formula & symmetry & case & method & remark & result \\
\hline
cubic CuIrMo6 & No. 200 & Mo_Ir^0, 32-atom cell & r2SCAN & - & electronic DOS in a window of about ±0.4 eV centered on the Fermi energy 0.905 states/eV per atom \\
rhombohedral MoTi3C4 & No. 166 & - & PBEsol & without LO-TO splitting & top zone-centre optical mode 730 cm^-1 \\
monoclinic Ga3AlZnPd3Sr2 & No. 8 & - & PET-OMat-S (machine-learned potential) & - & aggregate shear-wave velocity VS 1.608 km/s; Debye temperature from elastic constants 197.2 K \\
MgPd5Zn2 & I4/mmm & (100) surface, 8.2 Å film & BEEF-vdW & - & electronic DOS in a window of about ±0.2 eV centered on the Fermi energy 0.253 states/eV per atom \\
Mg2Sc2Au2AgZn & P-4m2 & neutral Au vacancy (site 2 of 2), 32-atom cell & HSE06 & - & electronic DOS in a window of about ±0.4 eV centered on the Fermi energy 0.448 states/eV per atom \\
tetragonal Al2GaN3 & No. 129 & N_i^0, 48-atom cell, from the pure elements & HSE06 & doubtful: it includes the strain energy of another functional's geometry & energy of formation 4.92 eV \\
monoclinic BiCuO2 & No. 12 & - & HISS & - & calculated energy band gap 2.77 eV \\
Zn3SSeTe & Imm2 & (100) surface, 4.0 Å film & r2SCAN & - & surface energy 0.31 J m⁻² \\
orthorhombic SnCdCu2Te4 & No. 42 & - & PET-MAD-S 1.6+D3(BJ) (machine-learned potential) & - & average volume per atom 29.7 Å3/atom \\
orthorhombic Pd2Ni2ZrHf2As4 & No. 42 & - & PBEsol+DMFT & - & max. long-lived d moment (PM state) 0.000 Bohr magnetons; maximum equal-time d-shell moment 0.998 Bohr magnetons \\
khatyrkite (CuAl2) & - & Nb_Cu, 6.25% Nb & MS-B86bl & - & electronic DOS in a window of about ±0.4 eV centered on the Fermi energy 0.363 states/eV per atom \\
tetragonal Sn3CuRh4La2 & No. 115 & Vac_Sn^0 (4-fold site), 30-atom cell & r²SCAN+SOC & - & electronic DOS in a window of about ±0.4 eV centered on the Fermi energy 0.537 states/eV per atom \\
(110)-oriented tetragonal Al3RhRu3Ti surface & No. 99 & 4.2 Å film & r2SCAN & - & surface energy 2.50 J m⁻² \\
(100)-oriented monoclinic MnSn2Te4 surface & No. 12 & 6.8 Å film & HSE06 & - & electronic DOS in a window of about ±0.2 eV centered on the Fermi energy 0.314 states/eV per atom; spin polarization around the Fermi energy 23.40 %; largest on-site spin moment 4.269 Bohr magnetons \\
HfZr3TiN5 & I4mm & O substituting for N (next to 1 Hf, 1 Ti and 4 Zr), 10% O & r²SCAN+SOC & - & electronic DOS in a window of about ±0.4 eV centered on the Fermi energy 0.366 states/eV per atom \\
Zn2CuAl2Te6 & P1 & - & PBEsol & - & electronic DOS in a window of about ±0.4 eV centered on the Fermi energy 0.349 states/eV per atom; Zn3Al2Te6–Cu3Al2Te6 mixing energy (R3 endmembers as reference) 13.25 meV atom⁻¹ \\